Simulation summary

transition-state theory on r²SCAN+rVV10 (no better than guessing on published processes) predicts that the initial uptake of bis(ethylcyclopentadienyl)ruthenium after the inhibitor acetylacetone (enol) (100 Pa; a layer with a one-molecule gap in each cell wherever it stays) on Cu with native oxide, represented by Cu2O(100) bearing 5.6 bridging OH/nm², compared to SiOCH-like methylated a-SiO2 bearing 2.8 Si-CH3/nm² and 1.4 OH/nm² (at 10 Pa precursor) (remark: this method missed its lab check on sticking probabilities; first steps on ideal surfaces, not a film's selectivity; one patch of a glass that a learned potential made; the slab may have a lower form; this approach missed its lab check on selectivity; uptake on SiOCH may be too high; uptake on oxidised Cu may be too low) has a log10 of the uptake rate on oxidised Cu over that on SiOCH (250 °C) of 7.9 and a log10 of the uptake rate on oxidised Cu over that on SiOCH (350 °C) of 5.8.